- parallel bilayer of WSi2N4 sliding from AbBcBbA BcCaCcB to AbBcBbA CaAbAaC stacking, vertical pressure Pz = 2 GPa, site labels in bottom-up order, uppercase anions: rev-vdW-DF2 (remark: not checked against measurements; this method probably binds layers somewhat too strongly) sliding barrier 18.83 meV per unit cell, sliding barrier per area 2.570 meV/Å²
- rutile tin dioxide, F at the O position neighboring N at the O position (FO–NO), charge +1, spin 1/2, about C2v symmetry, nucleus: F with 3 Sn at 2.16 to 2.24 Å, part of the defect, 2.66 Å from the atom with the most spin: PBEsol on HSE06 geometries (remark: in a test radical the isotropic part was over 25% off the all-electron value) isotropic ¹⁹F hyperfine coupling a -31.9 MHz, axial ¹⁹F hyperfine coupling b (A∥ = a + 2b) 3.86 MHz